Computed values

At the Boltzmann equation in r2SCAN level, Ho2Be2SiO7 [P-421m] shows a share of the lattice thermal conductivity that is tunnelling between modes at 300 K by the Boltzmann equation in r2SCAN of 7.35 %, a ratio of the lattice thermal conductivity in r2SCAN at 300 K in the best direction to that in the worst of 1.3, a lattice thermal conductivity in r2SCAN at 300 K in the worst direction of 6.81 W/(m K), a mean width of the phonons, as a share of their frequency, in r2SCAN at 300 K of 1.7 % and a mean lattice thermal conductivity at 300 K by the Boltzmann equation in r2SCAN of 7.48 W/(m K). According to Boltzmann equation in r2SCAN, KSn [I4_1/acd, no. 142] has a share of the lattice thermal conductivity that is tunnelling between modes at 300 K by the Boltzmann equation in r2SCAN of 29.71 %, a ratio of the best direction's lattice thermal conductivity to the worst's at 300 K by the Boltzmann equation in r2SCAN of 1.14, a lattice thermal conductivity in its worst direction at 300 K by the Boltzmann equation in r2SCAN of 0.35 W/(m K), a mean width of the phonons, as a share of their frequency, at 300 K by the Boltzmann equation in r2SCAN of 5.47 % and a mean lattice thermal conductivity at 300 K by the Boltzmann equation in r2SCAN of 0.38 W/(m K). At the Boltzmann equation in r2SCAN+rVV10 level, chalcopyrite BeSnP2 shows a share of the lattice thermal conductivity that is tunnelling between modes at 300 K by the Boltzmann equation in r2SCAN of 0.38 %, a ratio of the best direction's lattice thermal conductivity to the worst's at 300 K by the Boltzmann equation in r2SCAN of 1.12, a lattice thermal conductivity in its worst direction at 300 K by the Boltzmann equation in r2SCAN of 32.51 W/(m K), a mean width of the phonons, as a share of their frequency, at 300 K by the Boltzmann equation in r2SCAN of 0.29 %, a mean lattice thermal conductivity at 300 K by the Boltzmann equation in r2SCAN of 35.10 W/(m K) and a mean lattice thermal conductivity in r2SCAN with dispersion forces at 300 K in grains of 20 nm of 4.04 W/(m K). According to Boltzmann equation in r2SCAN+rVV10, ordered Mg0.75Cd0.25Te [P-43m, no. 215] has a share of the lattice thermal conductivity that is tunnelling between modes at 300 K by the Boltzmann equation in r2SCAN of 1.46 %, a ratio of the best direction's lattice thermal conductivity to the worst's at 300 K by the Boltzmann equation in r2SCAN of 1.00, a lattice thermal conductivity in its worst direction at 300 K by the Boltzmann equation in r2SCAN of 6.62 W/(m K), a mean width of the phonons, as a share of their frequency, at 300 K by the Boltzmann equation in r2SCAN of 1.07 % and a mean lattice thermal conductivity at 300 K by the Boltzmann equation in r2SCAN of 6.62 W/(m K). At the Boltzmann equation in r2SCAN level, ZnSc2Se4 spinel shows a share of the lattice thermal conductivity that is tunnelling between modes at 300 K by the Boltzmann equation in r2SCAN of 3.75 %, a ratio of the best direction's lattice thermal conductivity to the worst's at 300 K by the Boltzmann equation in r2SCAN of 1.00, a lattice thermal conductivity in its worst direction at 300 K by the Boltzmann equation in r2SCAN of 6.62 W/(m K), a mean width of the phonons, as a share of their frequency, at 300 K by the Boltzmann equation in r2SCAN of 1.39 % and a mean lattice thermal conductivity in r2SCAN at 300 K of 6.62 W/(m K). At the Boltzmann equation in r2SCAN level, CaTi(BO3)2 [R-3, no. 148] shows a share of the lattice thermal conductivity that is tunnelling between modes at 300 K by the Boltzmann equation in r2SCAN of 4.18 %, a ratio of the best direction's lattice thermal conductivity to the worst's at 300 K by the Boltzmann equation in r2SCAN of 1.68, a lattice thermal conductivity in its worst direction at 300 K by the Boltzmann equation in r2SCAN of 6.15 W/(m K), a mean width of the phonons, as a share of their frequency, at 300 K by the Boltzmann equation in r2SCAN of 1.49 % and a mean lattice thermal conductivity in r2SCAN at 300 K of 8.94 W/(m K). At the Boltzmann equation in r2SCAN+rVV10 level, ordered CaTe0.5S0.5 [R3m, no. 160] shows a share of the lattice thermal conductivity that is tunnelling between modes at 300 K by the Boltzmann equation in r2SCAN of 2.42 %, a ratio of the best direction's lattice thermal conductivity to the worst's at 300 K by the Boltzmann equation in r2SCAN of 2.96, a lattice thermal conductivity in its worst direction at 300 K by the Boltzmann equation in r2SCAN of 1.25 W/(m K), a mean width of the phonons, as a share of their frequency, at 300 K by the Boltzmann equation in r2SCAN of 2.21 %, a mean lattice thermal conductivity at 300 K by the Boltzmann equation in r2SCAN of 2.88 W/(m K) and a mean lattice thermal conductivity in r2SCAN with dispersion forces at 300 K in grains of 20 nm of 1.82 W/(m K). At the Boltzmann equation in r2SCAN level, Ba3Zn2P4 [C2/m, no. 12] shows a share of the lattice thermal conductivity that is tunnelling between modes at 300 K by the Boltzmann equation in r2SCAN of 5.41 % and a mean width of the phonons, as a share of their frequency, in r2SCAN at 300 K of 2.8 %. According to Boltzmann equation in r2SCAN, Ca2FeMoO6 [P2_1/c, no. 14] has a share of the lattice thermal conductivity that is tunnelling between modes at 300 K by the Boltzmann equation in r2SCAN of 12.12 % and a mean width of the phonons, as a share of their frequency, at 300 K by the Boltzmann equation in r2SCAN of 2.59 %. At the Boltzmann equation in r2SCAN+rVV10 level, Sn5O6 [P21/c] shows a share of the lattice thermal conductivity that is tunnelling between modes at 300 K by the Boltzmann equation in r2SCAN of 4.51 %, a ratio of the best direction's lattice thermal conductivity to the worst's at 300 K by the Boltzmann equation in r2SCAN of 4.27, a lattice thermal conductivity in its worst direction at 300 K by the Boltzmann equation in r2SCAN of 1.49 W/(m K), a mean width of the phonons, as a share of their frequency, at 300 K by the Boltzmann equation in r2SCAN of 1.53 % and a mean lattice thermal conductivity in r2SCAN with dispersion forces at 300 K of 4.24 W/(m K). At the Boltzmann equation in r2SCAN level, La4O4Se2S [Amm2, no. 38] shows a share of the lattice thermal conductivity that is tunnelling between modes at 300 K by the Boltzmann equation in r2SCAN of 5.82 %, a ratio of the best direction's lattice thermal conductivity to the worst's at 300 K by the Boltzmann equation in r2SCAN of 2.60, a lattice thermal conductivity in its worst direction at 300 K by the Boltzmann equation in r2SCAN of 2.16 W/(m K), a mean width of the phonons, as a share of their frequency, in r2SCAN at 300 K of 2.1 % and a mean lattice thermal conductivity in r2SCAN at 300 K of 3.92 W/(m K). At the Boltzmann equation in r2SCAN level, La2O2Te [I4/mmm, no. 139] shows a share of the lattice thermal conductivity that is tunnelling between modes at 300 K by the Boltzmann equation in r2SCAN of 1.47 %, a ratio of the best direction's lattice thermal conductivity to the worst's at 300 K by the Boltzmann equation in r2SCAN of 2.45, a lattice thermal conductivity in r2SCAN at 300 K in the worst direction of 3.93 W/(m K), a mean width of the phonons, as a share of their frequency, at 300 K by the Boltzmann equation in r2SCAN of 1.64 % and a mean lattice thermal conductivity at 300 K by the Boltzmann equation in r2SCAN of 7.73 W/(m K). According to Boltzmann equation in r2SCAN+rVV10, ordered Mg0.25Cd0.75Te [Amm2, no. 38] has a share of the lattice thermal conductivity that is tunnelling between modes at 300 K by the Boltzmann equation in r2SCAN of 2.00 %, a ratio of the best direction's lattice thermal conductivity to the worst's at 300 K by the Boltzmann equation in r2SCAN of 1.12, a lattice thermal conductivity in its worst direction at 300 K by the Boltzmann equation in r2SCAN of 3.69 W/(m K), a mean width of the phonons, as a share of their frequency, at 300 K by the Boltzmann equation in r2SCAN of 1.90 % and a mean lattice thermal conductivity in r2SCAN with dispersion forces at 300 K of 3.92 W/(m K). At the Boltzmann equation in r2SCAN level, GaAl2N3 [Cm, no. 8] shows a share of the lattice thermal conductivity that is tunnelling between modes at 300 K by the Boltzmann equation in r2SCAN of 0.10 %, a ratio of the lattice thermal conductivity in r2SCAN at 300 K in the best direction to that in the worst of 1.47, a lattice thermal conductivity in r2SCAN at 300 K in the worst direction of 105.8 W/(m K), a mean width of the phonons, as a share of their frequency, in r2SCAN at 300 K of 0.3 % and a mean lattice thermal conductivity at 300 K by the Boltzmann equation in r2SCAN of 129.20 W/(m K). According to Boltzmann equation in r2SCAN+rVV10, InGeSe3 [P-31m, no. 162] has a share of the lattice thermal conductivity that is tunnelling between modes at 300 K by the Boltzmann equation in r2SCAN of 3.68 % and a mean width of the phonons, as a share of their frequency, at 300 K by the Boltzmann equation in r2SCAN of 1.90 %. At the Boltzmann equation in r2SCAN level, KLaTe2 [R-3m, no. 166] shows a share of the lattice thermal conductivity that is tunnelling between modes at 300 K by the Boltzmann equation in r2SCAN of 2.63 %, a ratio of the best direction's lattice thermal conductivity to the worst's at 300 K by the Boltzmann equation in r2SCAN of 2.27, a lattice thermal conductivity in its worst direction at 300 K by the Boltzmann equation in r2SCAN of 1.42 W/(m K), a mean width of the phonons, as a share of their frequency, in r2SCAN at 300 K of 1.5 % and a mean lattice thermal conductivity in r2SCAN at 300 K of 2.62 W/(m K). According to Boltzmann equation in r2SCAN, YAgO2 [P6_3/mmc, no. 194] has a share of the lattice thermal conductivity that is tunnelling between modes at 300 K by the Boltzmann equation in r2SCAN of 0.93 %, a ratio of the best direction's lattice thermal conductivity to the worst's at 300 K by the Boltzmann equation in r2SCAN of 1.78, a lattice thermal conductivity in its worst direction at 300 K by the Boltzmann equation in r2SCAN of 14.86 W/(m K), a mean width of the phonons, as a share of their frequency, at 300 K by the Boltzmann equation in r2SCAN of 1.52 % and a mean lattice thermal conductivity in r2SCAN at 300 K of 18.7 W/(m K). At the Boltzmann equation in r2SCAN level, ordered Hg0.5Cd0.5S [P3m1, no. 156] shows a share of the lattice thermal conductivity that is tunnelling between modes at 300 K by the Boltzmann equation in r2SCAN of 5.00 %, a ratio of the best direction's lattice thermal conductivity to the worst's at 300 K by the Boltzmann equation in r2SCAN of 1.53, a lattice thermal conductivity in its worst direction at 300 K by the Boltzmann equation in r2SCAN of 1.33 W/(m K), a mean width of the phonons, as a share of their frequency, at 300 K by the Boltzmann equation in r2SCAN of 4.50 %, a mean lattice thermal conductivity at 300 K by the Boltzmann equation in r2SCAN of 1.80 W/(m K) and a mean lattice thermal conductivity in r2SCAN at 300 K in grains of 20 nm of 1 W/(m K). At the Boltzmann equation in r2SCAN level, kesterite Cu2ZnGeS4 shows a share of the lattice thermal conductivity that is tunnelling between modes at 300 K by the Boltzmann equation in r2SCAN of 1.72 %, a ratio of the lattice thermal conductivity in r2SCAN at 300 K in the best direction to that in the worst of 1, a lattice thermal conductivity in r2SCAN at 300 K in the worst direction of 8.21 W/(m K), a mean width of the phonons, as a share of their frequency, in r2SCAN at 300 K of 2.9 % and a mean lattice thermal conductivity at 300 K by the Boltzmann equation in r2SCAN of 8.23 W/(m K). At the Boltzmann equation in r2SCAN level, NdCuO2 [R-3m, no. 166] shows a share of the lattice thermal conductivity that is tunnelling between modes at 300 K by the Boltzmann equation in r2SCAN of 2.13 %, a ratio of the best direction's lattice thermal conductivity to the worst's at 300 K by the Boltzmann equation in r2SCAN of 1.15, a lattice thermal conductivity in its worst direction at 300 K by the Boltzmann equation in r2SCAN of 6.21 W/(m K), a mean width of the phonons, as a share of their frequency, at 300 K by the Boltzmann equation in r2SCAN of 4.51 % and a mean lattice thermal conductivity in r2SCAN at 300 K of 6.84 W/(m K). At the Boltzmann equation in r2SCAN level, Zn2PN3 [Cmc21] shows a share of the lattice thermal conductivity that is tunnelling between modes at 300 K by the Boltzmann equation in r2SCAN of 0.64 %, a ratio of the best direction's lattice thermal conductivity to the worst's at 300 K by the Boltzmann equation in r2SCAN of 1.26, a lattice thermal conductivity in r2SCAN at 300 K in the worst direction of 26.8 W/(m K), a mean width of the phonons, as a share of their frequency, at 300 K by the Boltzmann equation in r2SCAN of 1.06 % and a mean lattice thermal conductivity at 300 K by the Boltzmann equation in r2SCAN of 29.96 W/(m K). According to Boltzmann equation in r2SCAN, CuBe2GaSe4 [I-42m, no. 121] has a share of the lattice thermal conductivity that is tunnelling between modes at 300 K by the Boltzmann equation in r2SCAN of 0.66 %, a ratio of the lattice thermal conductivity in r2SCAN at 300 K in the best direction to that in the worst of 1.17, a lattice thermal conductivity in r2SCAN at 300 K in the worst direction of 15.25 W/(m K), a mean width of the phonons, as a share of their frequency, in r2SCAN at 300 K of 0.9 % and a mean lattice thermal conductivity at 300 K by the Boltzmann equation in r2SCAN of 16.96 W/(m K). At the Boltzmann equation in r2SCAN level, β-Al2TiO5 [Cmcm, no. 63] shows a share of the lattice thermal conductivity that is tunnelling between modes at 300 K by the Boltzmann equation in r2SCAN of 6.70 % and a mean width of the phonons, as a share of their frequency, at 300 K by the Boltzmann equation in r2SCAN of 2.42 %. According to Boltzmann equation in r2SCAN+rVV10, CuAu-ordered GaSb0.5As0.5 [P-4m2, no. 115] has a share of the lattice thermal conductivity that is tunnelling between modes at 300 K by the Boltzmann equation in r2SCAN of 0.00 %, a ratio of the best direction's lattice thermal conductivity to the worst's at 300 K by the Boltzmann equation in r2SCAN of 1.16, a lattice thermal conductivity in its worst direction at 300 K by the Boltzmann equation in r2SCAN of 24.40 W/(m K), a mean width of the phonons, as a share of their frequency, at 300 K by the Boltzmann equation in r2SCAN of 0.60 % and a mean lattice thermal conductivity in r2SCAN with dispersion forces at 300 K of 27.0 W/(m K).